crystal & space group & theory & result \\
\hline
tetragonal Mg$_{3}$CrRh$_{4}$ & No. 123 & r²SCAN & volume per atom 14.3 Å³ per atom \\
monoclinic TlAg$_{2}$ICl$_{2}$ & No. 11 & r2SCAN + SOC & r2SCAN+SOC band gap 2.53 eV \\